{"formula": "MoCl* → Mo* + Cl* on Si-terminated Mo5Si3(110)", "xc": "rev-vdW-DF2", "remark": "this method puts whole depositions too far uphill", "reaction energy (each species adsorbed separately) [eV]": 0.59}
{"formula": "amorphous InGaZnO_x (In/Ga/Zn molar ratio 1/1/2)", "case": "Zn atom (bonded to 4 O; 3.95 Å from the defect) at an O vacancy holding one H (charge -1; as H on metal; the missing O was bonded to 2 Ga and 1 Zn; nearest metals Ga at 1.6 Å, Zn at 2.0 Å, In at 3.0 Å, Zn at 3.2 Å and Zn at 3.4 Å)", "xc": "LAK on r²SCAN geometries", "remark": "such values missed their lab check; a learned potential made the glass; it may ionize in a larger cell; metals trap two of the electrons, and in HSE06 such forms are almost never as stable as charge +1; includes a lasting rearrangement of the glass", "quadrupole coupling C_Q of ⁶⁷Zn [MHz]": -15.6}